{"formula": "Pb₂CdSnCl₈", "sg": "No. 10", "xc": "r2SCAN+rVV10", "field gradient Vzz (Pb) [×10²¹ V/m²]": -4.14, "field gradient's asymmetry (Pb)": 0.96, "field gradient Vzz (Cd) [×10²¹ V/m²]": 1.87, "field gradient's asymmetry (Cd)": 0.60, "field gradient Vzz (Sn) [×10²¹ V/m²]": 3.87, "field gradient's asymmetry (Sn)": 0.28}